DFT results

* (105)-oriented LiSn$_2$Se$_3$ surface (space group Immm): r²SCAN+rVV10 surface energy σ 0.40 J/m²